First-principles data

- ordered HgSe0.2Te0.8 (space group Cm), Au atom occupying a Hg lattice site (site 5 of 5), sublattice concentration 1/15: HSE06 theoretical HOMO-LUMO energy gap ΔEHL 0.000 eV